Computed values

formula, space group, system, theory, "ratio of coherences' conductivity κC to total lattice thermal conductivity at 300 K (Boltzmann equation, machine-learned force field) [%]", "τ_4ph⁻¹/τ_tot⁻¹ for heat-carrying phonons at T = 300 K (machine-learned potential, Boltzmann equation) [%]", cutoff MFP giving half of the total lattice thermal conductivity at 300 K by the BTE with a machine-learned force field [nm], 300 K lattice thermal conductivity (LTC) along a from the Peierls–Boltzmann equation using a machine-learned potential [W m⁻¹ K⁻¹], "κL along b at 300 K (BTE, MLIP) [W m⁻¹ K⁻¹]", "lattice thermal conductivity along the c axis at 300 K (BTE, MLIP) [W m⁻¹ K⁻¹]"
tetragonal cadmium zinc sulfide (CdZn3S4), I-42m, temperature: 300, "Boltzmann equation in PET-MAD, on a structure that the potential relaxed and DFT didn't", 1.09, 16.9, 197.8, 12.93, 12.93, 11.13